Computed values

Formula & Symmetry & Functional & Elastic shear modulus [GPa] & Young's modulus [GPa] & expt. \\
\hline
MnB₂ & #191 & GGA-PBEsol & 180 & 439 & - \\
marcasite FeS₂ & - & r²SCAN & 136 & 316 & FeS2 (pyrite, Pa-3): shear modulus = 125.7 GPa (single crystal, 298 K), Young's modulus = 299.9 GPa \\
Sr₃IrN₃ & #176 & r²SCAN & 40 & 101 & - \\
Li₂GeTeO₆ & #146 & r²SCAN & 39 & 103 & - \\